First-principles data

substitutional Ga on the Al site near the interface of Al$_{2}$O$_{3}$ on Al$_{0.25}$Ga$_{0.75}$N(0001), 2.8 Å into the amorphous Al2O3 from interface 1, the Ga face, (0001), of Al0.25Ga0.75N against Al2O3, at a site bonded to 6 O | HISS (remark: one site in one model; shallow levels aren't counted) | stable charge state for E$_{F}$ from E$_{V}$ to E$_{C}$ in Al$_{0.25}$Ga$_{0.75}$N: 0.00 e
Al dangling bond (backed by three N) with added OH near the interface of Si3N4 on the polar faces of Al0.25Ga0.75N, 0.7 Å into the Al0.25Ga0.75N from interface 1, the metal face, (0001), of Al0.25Ga0.75N against Si3N4 | r²SCAN (remark: one site in one model; shallow levels aren't counted; a lower structure may be missing; its depth differs with its charge) | stable charge state for E$_{F}$ from E$_{V}$ to E$_{C}$ in Al$_{0.25}$Ga$_{0.75}$N: 0.00 e